Simulation summary

We ran PBE on a neutral $\mathrm{Vac_{Ga}}$ center (next to 3 P and 1 Sb) in ordered GaP$_{0.5}$As$_{0.25}$Sb$_{0.25}$ (R3m, no. 160) (32-atom simulation cell) (remark: doubtful: the moment doesn't fit the electron count, so bands are partly filled on this k-mesh) and found that its calculated electronic gap between occupied and empty levels is 0.000 eV.

When a $\mathrm{Au_{Cd}}$ center in ordered Cd$_{0.5}$Hg$_{0.5}$S (P-4m2, no. 115) (substituted fraction x = 1/8) is calculated with LDA, the calculated electronic gap between occupied and empty levels is 0.000 eV.

We ran LDA on a neutral $\mathrm{Sn_{As}}$ center in SnZnPAs (P3m1, no. 156) (36-atom simulation cell) and found that its calculated electronic gap between occupied and empty levels is 0.000 eV.

When a $\mathrm{Ni_{Ag}}$ center in lithium silver chloride (LiAgCl$_{2}$) (I4$_{1}$/amd, no. 141) (substituted fraction x = 1/8) is calculated with HSEsol, the calculated electronic gap between occupied and empty levels is 1.903 eV, the total magnetic moment per cell is 1 μ_B and the largest local spin magnetic moment μ$_{spin}$ is 0.909 μ_B.

We ran LDA on a $\mathrm{Sn_{Ga}}$ center in GaBAs$_{2}$ (R3m, no. 160) (substituted fraction x = 1/7) and found that its calculated electronic gap between occupied and empty levels is 0.000 eV and its calculated largest energy gap near the Fermi level is 0.246 eV.

When a $\mathrm{Br_{Te}}$ center (next to 3 W) in ordered W$_{0.5}$Mo$_{0.5}$Te$_{2}$ (P-6m2, no. 187) (+1% (0001) epitaxial strain, dopant fraction 1/16) is calculated with rev-vdW-DF2, the calculated electronic gap between occupied and empty levels is 0.000 eV.

We ran SCC-DFTB+LJ (tight binding) on a neutral $\mathrm{Vac_{C}}$ center (site 2 of 2) in C (carbon) (R-3m, no. 166) (36-atom simulation cell) (remark: doubtful: the moment doesn't fit the electron count, so bands are partly filled on this k-mesh) and found that its calculated electronic gap between occupied and empty levels is 0.000 eV.

When a $\mathrm{Te_{Sb}}$ center in ordered InP$_{0.25}$As$_{0.5}$Sb$_{0.25}$ (R3m, no. 160) (substituted fraction x = 1/4) is calculated with PBE, the calculated electronic gap between occupied and empty levels is 0.000 eV.

When a $\mathrm{Sb_{Ge}}$ center (next to 2 Ge and 2 Si) in Ge$_{5}$Si (Cm, no. 8) (+1% (001) epitaxial strain, dopant fraction 1/25) is calculated with PBEsol, the calculated electronic gap between occupied and empty levels is 0.000 eV.

We ran PBEsol on a $\mathrm{Sb_{Ge}}$ center (site 2 of 2) in CdGeAs$_{2}$ (cadmium germanium diarsenide) (Aem2, no. 39) (25% Sb doping) and found that its calculated electronic gap between occupied and empty levels is 0.000 eV.

We ran PBE+D3(BJ) on ordered In$_{0.75}$Ga$_{0.25}$Te$_{0.5}$Se$_{0.5}$ (P3m1, no. 156) and found that its calculated electronic gap between occupied and empty levels is 0.200 eV and its calculated largest energy gap near the Fermi level is 0.210 eV.

We ran r2SCAN on a neutral $\mathrm{Vac_{S}}$ center (site 3 of 3) in ordered CdS$_{0.875}$Se$_{0.125}$ (Cmmm, no. 65) (32-atom simulation cell) and found that its calculated electronic gap between occupied and empty levels is 0.184 eV.